DFT results

alpha-quartz silicon dioxide, aluminum on the silicon site paired with sulfur on the oxygen site, charge +2, spin 1/2, about C1 symmetry, nucleus: Al with 4 O at 1.66 to 1.92 Å and 1 Si at 2.62 Å, part of the defect, 3.57 Å from the atom with the most spin by PBEsol on HSE06 geometries (remark: the isotropic part lacks core polarization) -> isotropic hyperfine parameter a for ²⁷Al -1.41 MHz, ²⁷Al anisotropic hyperfine constant b (A∥ = a + 2b) 0.49 MHz
reaction of gaseous MoBr4 with 12 SiH2Cl2(g) to give solid MoSi2, 8 SiHCl3(g), 2 SiBr2(g) and 8 H2(g) by rev-vdW-DF2 (remark: this method missed its lab check, putting depositions too far uphill) -> ΔEel for the reaction -1.70 eV, Gibbs free energy of reaction at 200 °C and 1 bar partial pressure of each gas -4.21 eV, Gibbs free energy of reaction at 300 °C and 1 bar partial pressure of each gas -4.65 eV, Gibbs free energy of reaction at 400 °C and 1 bar partial pressure of each gas -5.11 eV
O vacancy near the amorphous La2O3/amorphous SiO2 interface, 6.1 Å deep in the a-La2O3 layer measured from interface 1, bonded to 4 La by HISS (remark: one site in one model; a nearby site is lower; a lower state of another sort isn't counted; includes a wider rearrangement of the stack; not converged with the cell's size; a lower structure may be missing; the same calculation in HSE06 missed its lab check) -> effective Hubbard correlation energy U of the defect at charge +1 0.68 eV
amorphous Ga-Zn-O with Ga:Zn = 2:1, Ga atom (bonded to 5 O at 1.87 to 1.98 Å), defect-free, melt-quenched sample 7 by LAK on r2SCAN geometries (remark: such values missed their lab check; a learned potential made the glass) -> nuclear quadrupole coupling constant C_Q of ⁷¹Ga -6.9 MHz
amorphous Al2O3 on amorphous InGa3Zn2O8, Zn atom (bonded to 5 O at 2.00 to 2.27 Å; bonded to the added O; 5.8 Å into the amorphous InGa3Zn2O8 from the interface) at interstitial O (charge 0; 6.4 Å into the amorphous InGa3Zn2O8 from the interface) in a stack by r2SCAN ΔSCF on HSE06 geometries (remark: atoms' shifts narrowly missed their lab check; one small model of the interface; includes a wider rearrangement of the stack; atoms move off their sites) -> change in the same atom's Zn 2p binding energy on introducing the defect -0.11 eV
ordered Hf0.5Zr0.5O2 (No. 7), chromium on the hafnium site, polar o-phase, alternating Hf and Zr (001) layers, charge state -2, total spin S = 2, near-C1 point symmetry by r2SCAN on HSE06 geometries -> N↑ − N↓ summed over all Cr atoms 3.68 electrons, N↑ − N↓ summed over all Hf atoms 0.03 electrons, N↑ − N↓ summed over all O atoms 0.23 electrons, N↑ − N↓ summed over all Zr atoms 0.06 electrons
second intermediate in the aqueous oxidation of the Ge-Si bond of Ge(SiH3)3-SiH3 (a cluster model of SiGe) by H2O2 with NH3, 3 further explicit waters, etchant at 1 mol/L, its parts already together, multistep oxidation; at this point: with the bond broken and nothing in its place by B3LYP-D4/C-PCM -> Ge–Si(leaving group) distance 4.438 Å
amorphous In-Ga oxide (In:Ga = 1:2), In atom (bonded to 5 O and 1 H; to 6 O without the defect; 1.99 Å from the defect) at an O vacancy holding one H (charge -1; as H on metal; the missing O was bonded to 3 In and 1 Ga; nearest metals Ga at 1.8 Å, In at 2.2 Å, In at 2.4 Å, In at 2.7 Å and Ga at 2.8 Å) by r2SCAN meta-GGA (remark: not checked against measurements; a learned potential made the glass; metals trap two of the electrons, and in HSE06 such forms are almost never as stable as charge +1; includes a lasting rearrangement of the glass; without the cell's charged background, about 0.2 eV higher per unit of positive charge; with the core hole its sign may differ) -> initial-state indium 1s core-electron binding energy minus its mean value in the film without defects 0.37 eV, initial-state contribution to the In 1s binding energy shift, referenced to the same atom with no defect present 0.36 eV
amorphous InGaZnO_x (In/Ga/Zn molar ratio 1/3/6), Zn atom (bonded to 3 O; to 4 O without the defect; 1.88 Å from the defect) at an O vacancy (charge 0; the missing O was bonded to 4 Zn; nearest metals Zn at 1.6 Å, Zn at 1.8 Å, Zn at 1.9 Å, Zn at 2.6 Å and Ga at 3.5 Å) by r2SCAN meta-GGA (remark: such values missed their lab check; a learned potential made the glass) -> ⁶⁷Zn quadrupolar coupling constant C_Q -13.1 MHz, EFG asymmetry parameter η 0.74
interstitial carbon close to the interface of nitridated SiO2 on the polar faces of 4H-SiC, 0.6 Å into the amorphous SiO2 from interface 2, the C face, (000-1), of 4H-SiC against nitrided SiO2, bonded to 1 C + 1 O at charge +2, bonded to 1 C + 1 O + 1 Si at charge -2, Fermi level at the VBM of 4H-SiC, against graphite by r2SCAN meta-GGA (remark: one site in one model; includes a wider rearrangement of the stack; not checked against measurements) -> ΔHf (q = +1) 2.20 eV, ΔHf (q = 0) 2.17 eV
Al(dmap)(CH3)(ads) → Al(CH3)(ads) + dmap(ads) on Al-terminated NiAl(100), dmap: 1-dimethylamino-2-propoxide by rev-vdW-DF2 (remark: this method puts whole depositions too far uphill) -> reaction energy relative to isolated adsorbed species, without coadsorbate interactions -0.52 eV
fluorinated monoclinic HfO2(-111), with 18.3 F per nm², C atom (bonded to 3 H and C; C-C 1.52 Å) of intact adsorbed Hf(NEtMe)4, coverage 0.76 per nm² by HSE06 ΔSCF on r2SCAN+rVV10 geometries (remark: not checked against measurements; the surface is metastable, as it has a lower form; a bond of the surface opens) -> C 1s CLS (ref.: C bonded to 3 H and 1 C in gaseous Hf(NMeEt)4) 1.73 eV
dissociation step *Al(CH3)3Cl → *Al(CH3)2Cl + *CH3 on the (0001) facet of Ru by harmonic transition-state theory on r2SCAN+rVV10//rev-vdW-DF2 (remark: the same calculation in rev-vdW-DF2 missed its lab check on barriers) -> log10 of the site-normalized backward rate constant in s⁻¹ at unit coverages, 300 °C 11.7
β-Si3N4(0001) with 6.0 NH2 and 6.0 NH per nm², band of the antisymmetric Si-N stretch of NH2 bonded to two Si (mixed with the bend of NH bonded to two Si; 2 modes per cell) at the reacting site after the step N-MoF5* + N2H4 → N-MoF4(NHNH2)* + HF (earlier: MoF6 binds at N-H and loses F as HF; one surface proton had also moved), 1.5 nm² cell by r2SCAN+rVV10 (remark: the product may have lower forms; less sure, as it couples to atoms that were held) -> relative weight of the specified vibration in the band 39 %
2H-tungsten(IV) selenide, oxygen on the selenium site paired with tantalum on the tungsten site, 2H polytype, at the measured lattice, charge -1, Cs symmetry, local vibrational mode: the highest of 4 by r2SCAN meta-GGA -> harm. freq. 521 1/cm, harmonic frequency ω with the defect oxygen atom labeled as ¹⁸O instead of ¹⁶O 493 1/cm
aqueous acid attack by H3O⁺ on cluster-modeled SiO2 (Si(OSiH3)(OH)2-OSiH3) with hydrolytic Si-O bond rupture, A-type (associative) path, +1 explicit H2O, 1 M etchant by ωB97M-V/SMD//B3LYP-D4 (remark: this method missed its lab check; in ωB97M-V/SMD it lies below a neighboring minimum, so is no barrier from that side; with so few waters the separated reactants lie too high, so the etchant seems too reactive) -> ΔG_TS1 referenced to the separate reactants (Si–O bond making and H transfer, T = 25 °C) 75.7 kJ/mol